- orthorhombic Pd7Se4 (010) with a 1T-PdTe2 (0001) overlayer: r2SCAN+rVV10 shortest interatomic distance across the interface 2.55 Å, work function difference (PdTe2 minus Pd7Se4) 0.194 eV
- rhombohedral AlF3 (01-12) with an orthorhombic CaAg (010) overlayer, fit 2: r2SCAN+rVV10 shortest interatomic distance across the interface 2.16 Å, interfacial dipole energy -1.98 eV